First-principles data

With hybrid DFT (HSE06), we obtain for LaNiGa (C2/m) an electronic DOS in a window of about ±0.2 eV centered on the Fermi energy of 0.527 states/eV per atom.

Calculations on Sr4Sb2O (I4mm) with DFT (LDA) yield a me* of 0.19 m0.